Calculated properties

rhombohedral ordered Mg0.5Zn0.5O(11-20) slab in R-3m, thickness t = 4.6 Å by PBE+D3(BJ) (remark: doubtful: it includes the strain energy of another functional's geometry) => surface energy σ 2.3 J m-2
monoclinic CoFe(010) slab in P21/m, thickness t = 4.0 Å by MACE-MPA-0 (machine-learned potential) => surface energy σ 2.3 J m-2
orthorhombic Hf2Nb3(010) slab in Fmmm, thickness t = 4.9 Å by PBEsol (remark: doubtful: it includes the strain energy of another functional's geometry) => surface energy σ 2.1 J m-2
t-HfO2(100) slab, thickness t = 5.3 Å by optB88-vdW (remark: doubtful: it includes the strain energy of another functional's geometry) => surface energy σ 2.2 J m-2
tetragonal Rb4HCl3(110) slab in P4/mmm, thickness t = 12.9 Å by PET-MAD-S 1.6 (machine-learned potential) => surface energy σ 0.1 J m-2
TiSiO4 in Cmmm, (010) surface, 12.6 Å film by rigid-ion Morse (force field) => surface energy σ 1.7 J m-2
rhombohedral RuRh(11-20) slab in R-3m, thickness t = 6.7 Å by PW91 (remark: doubtful: it includes the strain energy of another functional's geometry) => surface energy σ 2.6 J m-2
hexagonal CuTiSn(10-10) slab in P63mc, thickness t = 7.7 Å by PBE => surface energy σ 1.3 J m-2
monoclinic ordered Ta0.4Nb0.6N(100) slab in C2, thickness t = 20.7 Å by TPSS (remark: doubtful: it includes the strain energy of another functional's geometry) => surface energy σ 3.3 J m-2
monoclinic Mg2ZnO3(010) slab in C2/m, thickness t = 13.6 Å by PBE => surface energy σ 1.8 J m-2
orthorhombic WMoO5(010) slab in Amm2, thickness t = 9.3 Å by vdW-DF2 (remark: doubtful: it includes the strain energy of another functional's geometry) => surface energy σ 0.8 J m-2
B1 ZnO(110) slab, thickness t = 7.7 Å by PBE => surface energy σ 1.4 J m-2
CuPt-ordered In0.5Ga0.5As(11-20) slab, thickness t = 6.2 Å by PET-OMat-S+D3(BJ) (machine-learned potential) => surface energy σ 0.7 J m-2
zincblende GaP(110) slab, thickness t = 9.7 Å by LDA (remark: doubtful: it includes the strain energy of another functional's geometry) => surface energy σ 1.0 J m-2 [experiment: surface energy = 1.9 J/m² (zinc-blende, (110) face)]
orthorhombic Ta3MoCo2(110) slab in Fmm2, thickness t = 4.2 Å by SevenNet-l3i5 (machine-learned potential) => surface energy σ 2.1 J m-2
monoclinic ordered AlP0.25As0.5Sb0.25(010) slab in Cm, thickness t = 10.2 Å by r2SCAN (remark: doubtful: it includes the strain energy of another functional's geometry) => surface energy σ 0.8 J m-2